First-principles data

Mg3BeC4N8 (I222, no. 23) by HSE06 (remark: doubtful: it includes the strain energy of another functional's geometry) => energy of mixing from BeCN2 and MgCN2 in the I-4m2 structure -2.356 meV/atom
FeGe2 (P4_2/mnm, no. 136) by r²SCAN => elastic constant C44 82.04 GPa, Poisson's ratio (Hill average) 0.268
In2ZrCl6(0 0 1) slab (C2/m, no. 12), 5.7 Å film by HSE06 (remark: doubtful: it includes the strain energy of another functional's geometry) => surface energy 0.00 J/m2
TiRhCuSn (F-43m, no. 216), neutral Ti_Cu center, 32-atom cell by vdW-DF-C09 (remark: doubtful: the moment doesn't fit the electron count, so bands are partly filled on this k-mesh) => calculated gap between filled and empty levels 0.000 eV
tiemannite (HgSe), Re_Hg center, 1 in 16 by SCAN+rVV10 (remark: doubtful: it includes the strain energy of another functional's geometry) => substitution energy 2.60 eV
Zr2TiVTe8 (C2/m, no. 12) by r2SCAN+D3(BJ) => mean distance from Zr to its 6 nearest neighbours 2.883 Å
PtGaS(1 0 0) slab (P2_1, no. 4), 11.0 Å film by OFR2 => electron affinity 4.91 eV
Sb2SSeI2 (Pm), sheet, 3 layers by HSE06+D3(BJ) (remark: doubtful) => ionization energy 5.81 eV
Zn4STe3 (Amm2), neutral Te-on-Zn antisite (next to 1 S and 3 Te), 32-atom cell, from the pure elements by HSE06 => formation energy 3.03 eV
La6Ir2CoAu (R3, no. 146) by LDA => density of states within about 0.4 eV of the Fermi level 0.812 states/eV per atom
In2AlN3(11-20) slab (P-3m1, no. 164), 9.4 Å film by SG4 (remark: doubtful: it includes the strain energy of another functional's geometry) => surface energy 1.76 J/m2
V3C2 (R-3c, no. 167), neutral H_i center, 40-atom cell by r²SCAN => density of states within about 0.4 eV of the Fermi level 0.537 states/eV per atom
La6PS5(0 1 0) slab (C2/m, no. 12), 18.6 Å film by PET-MAD-S 1.6 (machine-learned potential) => surface energy 1.09 J/m2
Hf4NiGe4 (C2/m) by PBEsol => lowest optical phonon at the zone centre (negative if imaginary) 80.29 cm⁻¹
BaAuGe (P6_3/mmc, no. 194), Zn_Au center, 1 in 8 by optB88-vdW => density of states within about 0.4 eV of the Fermi level 0.706 states/eV per atom
Bi12As4SbS23 (Cm, no. 8) by PBEsol+D3 (remark: doubtful) => largest spin moment on one atom 0.104 μB
Nb3MoCN2 (Immm), (100) surface, 8.7 Å film by HSE06 => work function 3.19 eV
Ir8Pd (I4/mmm), (001) surface, 3.8 Å film by PBEsol => surface energy 3.10 J/m2
Ti6ZnTe2 (P-62m), neutral Zn-on-Ti antisite (11-fold site), 27-atom cell, from the pure elements by PBEsol => formation energy 1.33 eV
rock-salt PbSe (Fm-3m, no. 225), neutral V_Se center, 32-atom cell by r²SCAN => net spin moment of the cell 0.000 μB, largest spin moment on one atom 0.000 μB
Mo2Re2S5Te2Se (Pm) by PET-MAD-S 1.6 (machine-learned potential) (remark: doubtful: it includes the strain energy of another functional's geometry) => formation energy -0.49 eV/atom
TiNbGe (P-62m), (10-10) surface, 17.8 Å film by PBEsol => work function 4.24 eV
Hf3Au2CuAl3 (P-62m, no. 189) by r²SCAN => volume 17.5 Å³/atom
Y2CuAl3 (P3m1), (11-20) surface, 8.9 Å film by r²SCAN => density of states within about 0.2 eV of the Fermi level 0.660 states/eV per atom
YSc4AlN6 (P2/m, no. 10), neutral Al_Sc center (site 2 of 2), 24-atom cell by r²SCAN => mean outward shift of the defect site's first shell of neighbours -0.033 Å, largest shift of a host atom 0.422 Å
Zr2Pt2GeSi (R3m, no. 160) by PBE0 => volume 19.1 Å³/atom
HgZn2STe2 (P3m1, no. 156), neutral V_Hg center, 24-atom cell by HSE06 => calculated widest gap near the Fermi level 0.816 eV, calculated gap between filled and empty levels 0.000 eV
Ca3NTe (Pm-3m, no. 221), neutral V_Ca center, 40-atom cell by r²SCAN => mean outward shift of the defect site's first shell of neighbours 0.135 Å, largest shift of a host atom 0.185 Å
Ta2WTiC4(1 0 0) slab (I-4m2, no. 119), 6.6 Å film by PET-MAD-S 1.6 (machine-learned potential) => surface energy 1.42 J/m2
Y2Cr2CSi2 (C2/m), (100) surface, 12.8 Å film by PBEsol+DMFT => largest lasting moment of a d shell in the paramagnet 4.082 μB, largest instantaneous moment of a d shell 4.209 μB
Na3TeH (P6_3/mmc, no. 194), I_Te center, 1 in 6 by SG4 => substitution energy 0.80 eV
Ru3RhAl4 (P4/mmm) by WC (remark: doubtful) => density of states within about 0.4 eV of the Fermi level 0.581 states/eV per atom